When CuAg$_{5}$ in C2/m, monoclinic is calculated with r2SCAN, the electrons per atom (filled shells, Cu 3d) is 9.8, the band centre from the Fermi level (filled shells, Cu 3d) is -2.40 eV, the electrons per atom (filled shells, Ag 4d) is 9.9 and the band centre from the Fermi level (filled shells, Ag 4d) is -4.86 eV.
We ran r2SCAN on CmP$_{3}$O$_{9}$ in C222$_{1}$, orthorhombic and found that its electrons per atom (filled shells, Cm 6d) is 1.1, its band centre from the valence band top (filled shells, Cm 6d) is -4.14 eV, its electrons per atom (filled shells, Cm 5f) is 7.1, its band centre from the valence band top (filled shells, Cm 5f) is -0.43 eV, its electrons per atom (filled shells, P 3p) is 1.1 and its band centre from the valence band top (filled shells, P 3p) is -6.34 eV.